First-principles data

BiSbS2I2 (Pmn21); r²SCAN+D3(BJ); cell parameter a 4.119 angstrom; b 8.609 angstrom; unit-cell edge length c 10.35 angstrom; density 5.870 g cm⁻³; mean nearest-neighbour distance 2.749 angstrom; mean interlayer d-spacing 8.608 angstrom
Ca3Mg4Y2 (P-3m1, #164); DFT-LDA (remark: doubtful: it includes the strain energy of another functional's geometry); enthalpy of formation -0.01 eV/atom